Computed values

rev-vdW-DF2 predicts that BH₂ on Rh(211) has a shortest B-Rh distance (adsorbate B, surface Rh) of 2.09 Å, a shortest H-Rh distance (adsorbate H, surface Rh) of 1.87 Å and a longest intra-adsorbate B-H bond length of 1.37 Å.